First-principles data

rev-vdW-DF2//r²SCAN+rVV10 predicts that the reaction Hf(OtBu)4 → Hf(OtBu)3* + OtBu* (Hf(OtBu)4 = tetrakis(tert-butoxo)hafnium) on pristine amorphous HfO₂ (in-plane cell area 1.19 nm²) (remark: not checked against measurements; one patch of a glass that a learned potential made) has an energy change of reaction from isolated reactants to adsorbed products of -3.03 eV.